First-principles data

compound; space group; system; functional; largest principal refractive index in the long-wavelength limit; E0 (Wemple-DiDomenico model) [eV]
LaO6TaTi; Pna21, #33; -; r²SCAN with the gap of HSE06, with independent particles; 2.23; 7.7
HgIn2Se3; C2/m; -; r²SCAN+rVV10 with the gap of HSE06, with independent particles; 2.85; 3.9
O8Sr3Ta2; R-3m, #166; -; r²SCAN with the gap of HSE06, with independent particles; 1.87; 10.6
γ-tellurium dioxide; -; -; r²SCAN with the gap of HSE06, with independent particles; 2.11; 7.5
GeO8Ti3; C222, #21; -; r²SCAN with the gap of HSE06, with independent particles; 2.20; 7.7
ordered Mg0.5Cd0.5O; R-3m, #166; -; r²SCAN with the gap of HSE06, with independent particles; 2.03; 7.8
SSe2TeZn4; I-42m, #121; gap: G0W0; r²SCAN+rVV10 with the gap of G₀W₀@r²SCAN, with independent particles; 2.46; 6.2
hollandite-type AlKO8Ti3; Cm, #8; -; r²SCAN with the gap of HSE06, with independent particles; 2.18; 7.6
weberite-type La3O7Ta; -; -; r²SCAN with the gap of HSE06, with independent particles; 2.06; 9.3
Bi3O7Sb; P-1, #2; gap: G0W0; r²SCAN with the gap of G₀W₀@r²SCAN, with independent particles; 2.25; 7.7
RbBa2Ta3O10; P4/mmm; -; r²SCAN with the gap of HSE06, with independent particles; 2.01; 9.5
defect chalcopyrite zinc gallium telluride; I-4, #82; -; r²SCAN+rVV10 with the gap of HSE06, with independent particles; 2.97; 4.3